Computed values

single Ca atom on free-standing monolayer 1H-MoTe2 with a single Mo vacancy | rev-vdW-DF2 on r2SCAN+rVV10 geometries (remark: not checked against measurements; leaving the opening costs more) | penetration barrier through the sheet from the most stable site: 2.53 eV